DFT results

Task: estimate the r2SCAN result for the Ta interstitial (Ta(i)) in monoclinic HfO2 (in the q = -1 charge state) (remark: such values missed their lab check, which had only other elements; the frozen core may make Hf's shifts 10 to 20% too large).
Answer: initial-state Hf 4f binding-energy shift from the perfect crystal (one atom 2.6 Å from the defect's centre, the lower in value of 2 sorts there) -1.21 eV, initial-state Hf 4f binding-energy shift from the perfect crystal (one atom 2.6 Å from the defect's centre, the higher in value of 2 sorts there) -1.03 eV, initial-state Hf 4f binding-energy shift from the perfect crystal (one atom 2.8 Å from the defect's centre, the lower in value of 2 sorts there) -0.76 eV, initial-state Hf 4f binding-energy shift from the perfect crystal (one atom 2.8 Å from the defect's centre, the higher in value of 2 sorts there) -0.57 eV, initial-state Hf 4f binding-energy shift from the perfect crystal (one atom 3.0 Å from the defect's centre, the lower in value of 2 sorts there) -0.65 eV and initial-state Hf 4f binding-energy shift from the perfect crystal (one atom 3.0 Å from the defect's centre, the higher in value of 2 sorts there) -0.19 eV